First-principles data

At the rev-vdW-DF2 level, the surface reaction BN(ads) → B(ads) + N(ads) on Al/Co-terminated CoAl(110) (remark: this method missed its lab check) shows an activation barrier from the adsorbed reactant of 1.50 eV. According to RPBE//rev-vdW-DF2, the reaction CH2C(O)CHC(C)O* → CHC(O)CHC(C)O* + H* on Rh(211) has an activation barrier from the adsorbed reactant of 1.09 eV. According to optB88-vdW//rev-vdW-DF2, the loss of one H atom from adsorbed BHCl to the Mo(321) surface, leaving BCl* and H* (remark: the same calculation in rev-vdW-DF2 missed its lab check) has an activation barrier from the adsorbed reactant of 0.32 eV. According to r2SCAN+rVV10//rev-vdW-DF2, O₂(ad) → 2 O(ad) on Ir(111) (EtCp precoverage: 1.2 nm⁻²) (A = 1.61 nm²) (remark: the same calculation in rev-vdW-DF2 missed its lab check on clean surfaces' barriers) has an activation barrier from the adsorbed reactant of 0.38 eV and a reverse activation barrier from the separately adsorbed products of 2.75 eV.